Calculated properties

4H-SiC (P63mc) with V on 2.78% of the C sites (1.3×10²¹ cm⁻³), periodic array of neutral dopants, site beside 4 Si (hexagonal), at the undoped r2SCAN lattice, site symmetry m, no spin-orbit coupling by HSE06 on r²SCAN geometries (remark: not checked against measurements; another form is close in energy, and other methods may prefer it) → calculated mean E − E_VBM of the second-lowest majority-spin V d level in the gap 1.28 eV, calculated bottom of the second-lowest majority-spin V d level in the gap (above the valence band edge) 0.94 eV, calculated top of the second-lowest majority-spin V d level in the gap (above the valence band edge) 1.55 eV, filling of the second majority-spin V d level in the gap, counted from the bottom 100 %, share on V of the second-lowest majority-spin V d level in the gap 65 %
hydroxylated monoclinic HfO2(-111) with 2.3 singly coordinated (terminal) OH, 2.3 bridging OH and 2.3 H2O per nm², reaction O-H* + Sn(NMe2)4 → O-Sn(NMe2)3* + HNMe2 (first ligand exchange), surface supercell of 1.31 nm² by rev-vdW-DF2//r²SCAN+rVV10 (remark: r2SCAN+rVV10 missed its lab check on barriers; a barrierless path may exist) → activation energy from the adsorbed state 0.07 eV, apparent activation energy (TS relative to the separated reactants) -1.00 eV, energy barrier of the reverse surface reaction, from adsorbed products 0.09 eV
COH* → OH* + C* on Si/Ti-terminated Ti5Si3(0001) by r²SCAN+rVV10//rev-vdW-DF2 (remark: not checked against measurements; run without spin, with rev-vdW-DF2's change with spin added; the program warned about an electronic state; an adsorbed atom has sunk below the surface) → Δ_rE for separately adsorbed species -4.85 eV
bixbyite yttrium(III) oxide, O self-interstitial complexed with Hf incorporated on the Y sublattice, charge -1, C1 symmetry, local vibrational mode: the highest of 3, mainly a stretch of Hf-O by r²SCAN (remark: its lab check passed, but had no case like this) → harmonic ¹⁶O → ¹⁸O isotope shift for the defect O atom -12.2 cm^-1
SiO2(101) (α-cristobalite, 4.9 single silanols/nm²), band of the antisymmetric C-H stretch of CH3 bonded to Si (6 modes per cell) at the reacting site before the step O-SiMe3* + SiH2(NEt2)2 → O-SiH2(NEt2)* + SiMe3(NEt2) (earlier: SiMe3(NMe2) binds at O-H and loses NMe2 as HNMe2), simulation cell of 1.6 nm² by rev-vdW-DF2 (remark: such values missed their lab check in r2SCAN+rVV10) → harmonic freq. (intensity-weighted avg.) 3010 cm^-1
ZrO2 (zirconium oxide) in #29, Ce incorporated on the Zr sublattice by r²SCAN with HSE06 band edges (remark: a further charge may be stable; not checked against measurements) → highest stable charge state 0.00 e
HfO2/SiO2 on Si0.75Ge0.25(001) strained to Si, O atom (bonded to 2 Si at 1.61 to 1.63 Å with an angle of 143°; 4.8 Å from the defect's centre; 1.1 Å into the amorphous SiO2 from the Si0.75Ge0.25/SiO2 interface at the channel's upper face) at a Si vacancy with added 3 H (charge 0; spin moment 1 μB; 2.9 Å into the Si0.75Ge0.25 from the Si0.75Ge0.25/SiO2 interface at the channel's upper face) in a stack by HSE (remark: one small model of the interface; the alloy is an ordered stand-in) → IAO partial charge on O in the ground state -0.90 e
uncovered (111) face of palladium, C atom (in CH3In; bonded to 3 H and In) of reacted InMe3 (split into CH3In (on Pd) and 2 × CH3 (on Pd)), areal coverage of 0.95 per square nanometer by r²SCAN ΔSCF on r²SCAN+rVV10 geometries (remark: not checked against measurements; other products may be lower; a charge-transfer final state, so the main line may lie higher) → ΔBE(C 1s) vs. C bonded to 3 H and In in InMe3(g) (adsorbate-free surface work function added) -0.50 eV, final-state (screening) part of the C 1s shift (relative to C bonded to 3 H and In in gaseous InMe3, after adding the adsorbate-free surface's work function) -2.13 eV
O interstitial near the HfSiO4–Si(001) interface, 0.8 Å into the amorphous HfSiO4 from interface 2, the lower (001) face of Si against HfSiO4, bonded to 2 Hf at charge 0, bonded to 1 Hf + 1 Si at charge -2 by HSE (remark: one site in one model; includes a wider rearrangement of the stack; the defect moves or rebonds away from this site; its depth differs with its charge; this method missed its lab check) → E_t − E_v (0/-2), Si 0.61 eV, CTL (0/-2) depth below the Si CBM 0.52 eV, ε(0/-2) − E_VBM, a-HfSiO4 3.87 eV, (0/-2) charge transition level below the CBM of amorphous HfSiO4 2.03 eV
product complex of the gas-phase silylation MoCp2Cl2 + SiH4 → Mo(SiH3)CpCl2 + CpH, spin multiplicity 1 by PW6B95-D3(BJ)//ωB97X-D3(BJ) (remark: not checked against measurements) → H_rel (298 K, separated reactants as zero) 40.2 kJ mol⁻¹
clean anatase TiO2(101), surface Ti atom (bonded to 5 O, and to O of the adsorbate; 0.7 Å below the adsorbate-free surface's top heavy atom) beside intact adsorbed hexafluoroacetylacetone (enol), areal coverage of 0.86 per square nanometer by r²SCAN ΔSCF on r²SCAN+rVV10 geometries (remark: its lab check passed, but had no case like this; its calibration, in a metal, may not carry over; at best metastable, as a reacted form is lower; less sure, as electrons probably drifted into a level that the hole pulls down; less sure for a transition metal in a compound) → binding energy E_b of the titanium 2p3/2 level with respect to the vacuum level of the surface without adsorbates (calibrated to one measured line) 463.36 eV
Pca2₁ Hf0.5Zr0.5O2 with Al on 6.25% and Ta on 6.25% of the cation sites, (001) film, -2% biaxial strain, Hf14Zr14Al2Ta2O64 SQS cell, homogeneous polarization switching via the tetragonal phase by HSE06 on r²SCAN+rVV10 geometries (remark: not checked against measurements; the tetragonal structure is distorted) → polarization reversal barrier 58.7 meV per formula unit